Computed values

hybrid DFT (HSE06) run on zincblende InP [F4̄3m], Kᵢ defect finished: distance from the K atom to its nearest neighbour, In (charge +1) = 2.83 Å